First-principles data

At the RPBE level, interstitial B at the Σ11 (113)[1-10] symmetric tilt grain boundary in L12 Al3Sc (solute coverage 0.9 atoms/nm²) (remark: not checked against measurements) shows a segregation energy from the same sort of site in bulk Al3Sc (negative if bound) (most stable site) of -1.29 eV.